DFT results

When the aqueous cleavage of the Si-O bond of SiH2(OH)-OSiH3 (a cluster model of hydrogen silsesquioxane) by water (3 further explicit waters, in pure water, associative path) is calculated with r2SCAN-D4/SMD//B3LYP-D4 (remark: this method missed its lab check; the change with temperature is unreliable), the decadic logarithm of the Eyring–Polanyi rate per bond in s⁻¹ at 80 °C in neat water is 1.0 and the decadic logarithm of the Eyring–Polanyi rate per bond in s⁻¹ at 160 °C in neat water is 1.5.
When the aqueous oxidation of the Ge-H bond of Ge(SiH3)F2-H (a cluster model of SiGe) by H2O2 (3 further explicit waters, etchant at 1 mol/L, multistep oxidation) is calculated with PBE0-D3(BJ)/SMD//B3LYP-D4 (remark: this method missed its lab check; the change with temperature is unreliable; ωB97M-V's barriers for Ge and SiGe are far above those from measured etch rates), the log10 of the Eyring rate constant per bond (s⁻¹) at 80 °C and 1 M etchant is -6.0.
We ran PBE0-D3(BJ)/SMD//B3LYP-D4 on OH⁻-mediated Ti–O bond cleavage in the Ti(OH)3-OSi(OH)3 cluster model of titanium silicate in aqueous solution (3 extra explicit H2O, [etchant] = 1 M, hydrolysis pathway) (remark: this method missed its lab check; the change with temperature is unreliable; the vibrations don't confirm a saddle; the metal has fewer neighbors than in many solids, so may react far more easily than its film; the metal may hold too few waters; ωB97M-V's barriers on metals are below measured ones; forms with a further bridge, which can be much lower, were left out) and found that its log10 of the Eyring rate constant per bond (s⁻¹) at 80 °C and 1 M etchant is 5.8.
When the aqueous cleavage of the Si-O bond of Si(OH)3-OSi(OH)F2 (a cluster model of SiO2) by F⁻ (3 further explicit waters, etchant at 1 mol/L, associative path) is calculated with LC-ωPBE-D3(BJ)/SMD//B3LYP-D4 (remark: this method missed its lab check; the change with temperature is unreliable), the log10 of the Eyring rate constant per bond (s⁻¹) at 80 °C and 1 M etchant is 5.1.